Simulation summary

Within DFT (r2SCAN), GaP (F-43m) with 6.25% of the Ga atoms replaced by Mg (1.5×10²¹ cm⁻³) (periodic array of neutral dopants, at the undoped r2SCAN lattice) (remark: not checked against measurements) is found to have a mean Δa/a<sub>0</sub> (free cell) of 0.355 %, a linear lattice strain per unit dopant concentration of 2.30 Å³ and a calculated E<sub>g</sub>(strained) − E<sub>g</sub>(unstrained) for the dopant-induced lattice strain alone of 0.018 eV.
InP (F-43m) at a substitutional Y doping level of 6.1×10²⁰ cm⁻³ (In-site dopant fraction x = 3.12%) (periodic array of neutral dopants, at the undoped r2SCAN+rVV10 lattice) was studied in DFT (r2SCAN) (remark: not checked against measurements), where its mean Δa/a<sub>0</sub> (free cell) equals 0.225 %, its linear lattice strain per unit dopant concentration equals 3.66 Å³ and its calculated E<sub>g</sub>(strained) − E<sub>g</sub>(unstrained) for the dopant-induced lattice strain alone equals -0.039 eV.